Simulation summary

intermetallic LiTiPtTl in F-43m, no. 216 / DFT (PBEsol) (remark: without LO-TO splitting) / ω_max(Γ) 371 cm^-1
Ga5BN6 in P3m1, no. 156 / PET-OMAD-S (machine-learned potential) (remark: without LO-TO splitting) / ω_max(Γ) 1100 cm^-1
Pd5SiP in P4/mmm, no. 123 / PET-OMat-S (machine-learned potential) (remark: without LO-TO splitting) / ω_max(Γ) 336 cm^-1
CaCu2SiS4 in I-42m, no. 121, +1.6% strain along the [100] axis, no transverse cell relaxation / SevenNet-l3i5 (machine-learned potential) (remark: without LO-TO splitting) / ω_max(Γ) 479 cm^-1
beta-BaHfP2O8 / r2SCAN meta-GGA (remark: without LO-TO splitting) / ω_max(Γ) 1212 cm^-1
rubidium thallium niobium selenide (RbTl2NbSe4) in I-42m, no. 121 / r2SCAN meta-GGA (remark: without LO-TO splitting) / ω_max(Γ) 313 cm^-1
barium strontium zinc phosphide (BaSrZnP2) in Cmc21, no. 36 / DFT (PBEsol) (remark: without LO-TO splitting) / ω_max(Γ) 275 cm^-1
BeMg2ZnSeTe3 in Amm2, no. 38 / PET-MAD-S 1.6 (machine-learned potential) (remark: without LO-TO splitting) / ω_max(Γ) 439 cm^-1
Al4P3Sb in I-42m, no. 121 / DFT (PBEsol) (remark: without LO-TO splitting) / ω_max(Γ) 426 cm^-1
platinum zirconium fluoride (PtZrF6) in R-3, no. 148 / SevenNet-0 (machine-learned potential) (remark: doubtful: it relaxed to a cell whose proportions differ from the given one's by over 8%; without LO-TO splitting) / ω_max(Γ) 590 cm^-1
Au5Sn in R32, +1.5% uniaxial strain along [0001] / DFT (PBEsol) (remark: without LO-TO splitting) / ω_max(Γ) 135 cm^-1
IrPdIn in C2/m / DFT (PBEsol) (remark: without LO-TO splitting) / ω_max(Γ) 202 cm^-1
Mn3V2O8 in P-1 / r2SCAN meta-GGA (remark: without LO-TO splitting) / ω_max(Γ) 846 cm^-1
ReFeB2 in Amm2 / MACE-MPA-0 (machine-learned potential) (remark: without LO-TO splitting) / ω_max(Γ) 646 cm^-1
InAl3P2As2 in Cm / PET-OMAD-S (machine-learned potential) (remark: without LO-TO splitting) / ω_max(Γ) 418 cm^-1
Na2Al2STeSe2 in C2 / DFT (PBEsol) (remark: without LO-TO splitting) / ω_max(Γ) 426 cm^-1